Simulation summary

1. Zr4Co7Ge6 (space group Im-3m), point defect Sr_Zr, 1 in 8: PET-OMat-S (machine-learned potential) substitution energy 2.52 eV
2. Au4Cu3Zn (space group C2/m), point defect Ni_Cu (next to 8 Au and 4 Zn), 1 in 12: r²SCAN substitution energy 0.25 eV
3. 1T-PdSe2, neutral point defect V_Pd, 27-atom cell, Se-rich: r²SCAN (remark: doubtful: it includes the strain energy of another functional's geometry) formation energy 1.62 eV
4. Co3Pd (space group P-6m2): EAM (force field) volume 12.2 Å³ per atom
5. hexagonal TbH3O3(0001) surface, 3.5 Å film: HSE06 magnetic moment 0.86 μB per atom
6. Mg3Y3IrPt2 (space group P-62m), (10-10) surface, 6.3 Å film: PBEsol calculated band gap 0.00 eV
7. Bi4Te4SeS (space group P2/m): r²SCAN+D3(BJ) formation energy -0.35 eV per atom
8. double perovskite Ba2MgUO6, point defect F_O, 1 in 18: PBEsol net spin moment of the cell 1 μB, largest spin moment on one atom 0.657 μB
9. YPdAuZn5 (space group C2/m): PBEsol formation energy -0.39 eV per atom
10. YRh2B2C, thin (100)-oriented layer, about 8 Å thick, with Cu for the outermost Rh: HSE06 density of states within about 0.2 eV of the Fermi level 0.305 states/eV per atom, spin polarisation near the Fermi level 33.53 %, largest spin moment on one atom 0.076 μB
11. Ga4B3As7 (space group Cm), neutral point defect V_Ga (site 3 of 4), 42-atom cell: r²SCAN (remark: doubtful) net spin moment of the cell 0.442 μB, largest spin moment on one atom 0.103 μB
12. V7W6 (space group R-3m), (10-11) surface, 12.6 Å film: PBEsol surface energy 3.26 J/m²
13. SiSbTe3 (space group R-3): r²SCAN+rVV10 volume 32.4 Å³ per atom
14. Sr5Si4(010) surface (space group C2/m), 7.2 Å film: PBEsol work function 3.14 eV
15. InSn2 (space group I4/mmm): LDA+SOC calculated band gap 0.00 eV
16. CdAl2SnO6 (space group R3), point defect Tl_Cd, 1 in 7: PBEsol (remark: doubtful: the moment doesn't fit the electron count, so bands are partly filled on this k-mesh) net spin moment of the cell 0.750 μB, largest spin moment on one atom 0.156 μB
17. HfTaS2Se2 (space group C2/m), free-standing 2D crystal, 2 layers: MS0 density of states within about 0.2 eV of the Fermi level 0.382 states/eV per atom
18. SrPdMnGe2 (space group I-4m2), neutral point defect Mn_Pd, 25-atom cell, from the pure elements: LDA (remark: doubtful: it includes the strain energy of another functional's geometry) formation energy 2.04 eV
19. Zr3W3Al2C4 (space group P3m1): HISS density of states within about 0.4 eV of the Fermi level 0.323 states/eV per atom
20. MoCo8 (space group I4/mmm): r²SCAN+rVV10 density of states within about 0.4 eV of the Fermi level 1.001 states/eV per atom, spin polarisation near the Fermi level -28.22 %, largest spin moment on one atom 1.804 μB
21. Lu2Te3(11-20) surface (space group R-3), 7.3 Å film: HSE06 electron affinity 3.60 eV
22. Hf3RhCoCuAl3 (space group P-6): LDA calculated band gap 0.00 eV
23. PbSb2O6 (space group P-31m): optB88-vdW bulk modulus 94 GPa
24. W3MoS3Se5 (space group P3m1), neutral point defect V_Se (site 5 of 5), 36-atom cell, from the pure elements: SevenNet-l3i5+D3(BJ) (machine-learned potential) formation energy 2.47 eV